Calculated properties

| Compound | Symmetry | Method | Theoretical band gap [eV] |
|---|---|---|---|
| As1 Cu1 Se1 | Pbcn, #60 | HSE06 hybrid DFT | 0.64 |